Computed values

Within GFN1-xTB (tight binding), Ga4PAs2Sb (I-4) is found to have a softest optical mode frequency at q = 0 (negative if unstable) of 55.39 1/cm.

tetragonal ordered In0.75Ga0.25As (P-4m2, No. 115) (+0.75% biaxial strain in the (110) plane) was studied in BEEF-vdW, where its softest optical mode frequency at q = 0 (negative if unstable) equals 43.47 1/cm.

CV2 (P-3m1) (+1.2% uniaxial strain along [11-20]) was studied in PBEsol (remark: doubtful: the cells may differ in a second way, such as a distortion that only some of them made, so their differences needn't come from the stated change), where its softest optical mode frequency at q = 0 (negative if unstable) equals 245.2 1/cm.

Within PBEsol, SnPbGe2 (Pmc21) (-0.8% biaxial strain in the (001) plane) is found to have a softest optical mode frequency at q = 0 (negative if unstable) of 23.94 1/cm.

Within r2SCAN+D3(BJ), orthorhombic Sc2S2BrI (Pmm2, No. 25) is found to have a softest optical mode frequency at q = 0 (negative if unstable) of 57.62 1/cm.

Within SevenNet-l3i5 (machine-learned potential), tetragonal AuCuGa2Se4 (I-4, No. 82) is found to have a softest optical mode frequency at q = 0 (negative if unstable) of 17.25 1/cm.

Within PBEsol, tetragonal AuCuIn4 (I422, No. 97) is found to have a softest optical mode frequency at q = 0 (negative if unstable) of 56.46 1/cm, a basal-plane ρ_e-ph at room temperature of 10.06 uOhm cm, a c-axis electron-phonon resistivity at room temperature of 9.203 uOhm cm, a dimensionless electron–phonon coupling λ_el-ph of 0.528 and an electron mean free path (EMFP) at room temperature of 10.39 nm.

tetragonal NiCuAl2 (P4/mmm, No. 123) was studied in EAM (force field), where its softest optical mode frequency at q = 0 (negative if unstable) equals -40.92 1/cm.

Within PET-OMAD-S (machine-learned potential), AgCuAl2S4 (I-4) is found to have a softest optical mode frequency at q = 0 (negative if unstable) of 49.17 1/cm, an average κ_L at room temperature of 1.930 W/m-K, an in-plane (⊥ c) lattice thermal conductivity at room temperature of 1.989 W/m-K, a lattice thermal conductivity κ_L along c at room temperature of 1.811 W/m-K and an orientation-averaged phonon thermal conductivity at room temperature for isotopically pure material of 1.937 W/m-K.

tetragonal YGe2 (I4/mmm, No. 139) was studied in r²SCAN, where its softest optical mode frequency at q = 0 (negative if unstable) equals 104.0 1/cm.

monoclinic Cu2Te (cuprous telluride) (C2/m, No. 12) was studied in rVV10, where its softest optical mode frequency at q = 0 (negative if unstable) equals 55.91 1/cm.

Within vdW-DF2, hexagonal Na3Sr3AsSb2 (P-62m, No. 189) is found to have a softest optical mode frequency at q = 0 (negative if unstable) of 78.15 1/cm.